First-principles data

Formula & Symmetry & Case & Method & Result \\
\hline
Ni$_7$Rh$_3$ & C2/m, monoclinic & (110) surface, 13.8 Å slab & PBEsol & mean nearest-neighbour distance 2.466 Å; film thickness (nucleus to nucleus) 12.79 Å; minimum atomic pair distance r$_{min}$ 2.421 Å \\
Pt$_6$Rh$_2$Ru & C2/m, monoclinic & (001) surface, 7.8 Å slab & HSE06 & calculated VBM–CBM gap 0.00 eV \\
Ir3InB & R-3m & Hg substituting for In, 1 in 7 & PBEsol & density of states within about 0.4 eV of the Fermi energy 0.414 states/eV per atom \\
MoNb$_{12}$Ta$_3$ & Amm2, orthorhombic & - & r²SCAN & crystal density 10.21 g/cc; mean nearest-neighbour distance 2.828 Å; lattice parameter a 6.581 Å; cell parameter along the b axis 6.590 Å; lattice parameter c 13.15 Å; average distance from Mo to its 8 nearest neighbors 2.812 Å \\